DFT results

Fe₂Au₅As₃ (space group P2₁, No. 4) | r2SCAN+rVV10 | magnetic moment per atom 0.00 μ_B/atom
Ti2SiO6 (space group P42/mcm) | DFT-r2SCAN | magnetic moment per atom 0.00 μ_B/atom
Cs₃CoFe₃O₈ (space group P1, No. 1) | DFT-HSE06 | magnetic moment per atom 0.00 μ_B/atom
Y2Al (space group P63/mmc) | DFT-r2SCAN (remark: the magnetic order is undecided) | magnetic moment per atom 0.24 μ_B/atom
ZrMo₂N₄ (space group Cmc2₁, No. 36) | DFT-r2SCAN | magnetic moment per atom 0.00 μ_B/atom
C₃₆N₂S₅ (space group C2, No. 5) | r2SCAN+rVV10 | magnetic moment per atom 0.00 μ_B/atom
Pd₅As₃ (space group Cmc2₁, No. 36) | r2SCAN+rVV10 | magnetic moment per atom 0.00 μ_B/atom
UReO₆ (space group P2₁/m, No. 11) | r2SCAN+rVV10 | magnetic moment per atom 0.00 μ_B/atom
YNiSn₃ (space group Pbcm, No. 57) | DFT-r2SCAN | magnetic moment per atom 0.00 μ_B/atom
Cs24Al2Si2Sb6P6Te (space group P-3) | DFT-r2SCAN | magnetic moment per atom 0.00 μ_B/atom
Ga₃Br₅ (space group I4₁/acd, No. 142) | r2SCAN+rVV10 | magnetic moment per atom 0.00 μ_B/atom
Mg₃HfO₅ (space group Cmcm, No. 63) | DFT-r2SCAN | magnetic moment per atom 0.00 μ_B/atom
LaGaHf₂O₆ (space group Pmc2₁, No. 26) | DFT-r2SCAN | magnetic moment per atom 0.00 μ_B/atom
InV₃O₈ (space group C2, No. 5) | r2SCAN+U | magnetic moment per atom 0.00 μ_B/atom
K₂RuNbO₆ (space group Fm3̄m, No. 225) | DFT-HSE06 | magnetic moment per atom 0.00 μ_B/atom
VWO₄ (space group I4₁md, No. 109) | r2SCAN+U | magnetic moment per atom 0.50 μ_B/atom